DFT results

compound, space group, system, functional, computed minimum direct band gap [eV]
Al4GeO8, C2/m, +1% [100] uniaxial strain, optB88-vdW, 4.177
Cd2Hg2SSe3, P3m1, -, r2SCAN+D3(BJ), 0.156
InAl4P5, R3m, (0001)-plane biaxial strain: +1%, r²SCAN, 2.382
Cs3PS3, R3m, -, PBEsol, 2.490
Mg3Cd2HgSe6, P3m1, -, B3LYP, 1.824
KMgSb, P4/nmm, -, rSCAN, 1.709
ScCuSe2, P-421m, -, RS-DDH, 1.455
Ba2AgAuSb2, Pc, +0.5% [100] uniaxial strain, HSE06, 0.476